First-principles data

Formula	Symmetry	Case	Theory	Remark	Result	experiment
marcasite-type FeSe₂	-	Se-site I, 1 in 16	PBEsol	-	substitutional energy 1.53 eV	-
Co₂NiSi₆(100) surface	#139	3.8 Å film	PBEsol	-	vacuum work function 4.75 eV	-
CaMnSi(100) surface	#129	7.9 Å film	LDA	doubtful: it includes the strain energy of another functional's geometry	γ_surf 1.33 J m-2	-
β-Si₃N₄(0001) surface	-	7.3 Å film	r2SCAN+D4	-	calculated bandgap 2.36 eV	bulk Si3N4 (amorphous): band gap = 5.0 eV (approximate value)